{"compound": "gas-phase reaction GaBr3 → GaBr2 + Br", "method": "PBE0-D3(BJ)", "Ga-Br distance to the leaving ligand in the reactant [Å]": 2.251, "total Wiberg-Mayer bond order to the leaving ligand": 1.05, "relaxed force constant of the bond that breaks [N/m]": 221, "Bader charge on the leaving ligand in the reactant [e]": -0.47, "electronic dissociation energy to unrelaxed fragments [kJ/mol]": 353}